- GaIn2Cu3O6 [C2/m, No. 12]: PBEsol mean distance from Ga to its 6 nearest neighbours 2.010 Å, mean distance from In to its 6 nearest neighbours 2.180 Å